formula  case  theory  remark  formation energy with Fermi level in mid gap [eV]
1:2 ordered perovskite Ba$_3$MgNb$_2$O$_9$  W$_\text{Nb}$, under the most favorable growth conditions for the defect  r2SCAN with HSE06 band edges  further charges may be stable  -1.21